## C on O's site near the interface of amorphous HfO2 on amorphous In3GaZn2O8, 6.4 Å into the amorphous In3GaZn2O8 from interface 2
TASK results
remark: one site in one model; shallow levels aren't counted; includes a wider rearrangement of the stack
lowest-formation-energy charge state with the Fermi level at the valence band edge of amorphous In₃GaZn₂O₈: 6 e
q(EF = E_CBM), a-In₃GaZn₂O₈: 4 e